DFT results

Pt2Mo-type Ni₂V (Immm, No. 71), -1.6% biaxial strain in the (010) plane by HSE12s => calculated bandgap 0.00 eV